Y5Si3 [I4/mcm] by hybrid DFT (HSE06) => density of electronic states g(E) within roughly 0.4 eV on either side of the Fermi level 0.843 states/eV per atom
ordered GaTe$_{0.5}$S$_{0.5}$ [No. 186], sheet, N = 4 layers by rSCAN (remark: doubtful) => electron affinity 3.81 eV
LuH$_2$O$_2$Cl(010) surface [No. 11], 5.2-Å-thick slab by hybrid DFT (HSE06) => valence band maximum below the vacuum level 8.32 eV
YPdNiIn, (110) film, about 9 Å thick, with Pb for the outermost In by TASK => density of electronic states g(E) within roughly 0.2 eV on either side of the Fermi level 0.610 states/eV per atom
ordered Hf$_{0.5}$Zr$_{1.5}$N(010) surface [No. 38], 3.8-Å-thick slab by DFT-PBEsol => γ$_{surf}$ 2.23 J/m2
Pd$_5$Zn(10$\bar{1}$0) surface [No. 189], 12.3-Å-thick slab by r2SCAN+D3(BJ) => density of electronic states g(E) within roughly 0.2 eV on either side of the Fermi level 1.491 states/eV per atom
ZrMo3S7Cl [P1], close pair by r2SCAN-L (remark: doubtful: it includes the strain energy of another functional's geometry) => pair interaction energy (negative = attractive) 0.376 eV
BaMgAg$_2$In$_2$ [No. 12], $\mathrm{Rb_{Ba}}$, 1 out of 4 by DFT (r2SCAN) => ΔE$_{sub}$ 1.23 eV
Ca$_2$Cu$_3$O$_5$ [No. 65] by SevenNet-l3i5 (machine-learned potential) => lowest optical phonon frequency at Γ (imaginary shown as negative) 27.45 cm^-1
Ag$_2$CdSiS$_3$Te [No. 8] by SOGGA => theoretical largest eigenvalue gap in the neighborhood of the Fermi level 0.530 eV, theoretical highest occupied to lowest unoccupied eigenvalue gap 0.530 eV
MgScPd$_6$ [No. 123], neutral $\mathrm{v_{Pd}}$ (next to 8 Pd and 4 Sc), 32-atom cell, chemical potentials of the pure elements by DFT-PBEsol => energy of formation 1.73 eV
ordered Ba$_{0.5}$Sr$_{0.25}$Ca$_{0.25}$(110) surface [No. 99], 6.8-Å-thick slab by hybrid DFT (HSE06) (remark: doubtful) => density of electronic states g(E) within roughly 0.2 eV on either side of the Fermi level 1.224 states/eV per atom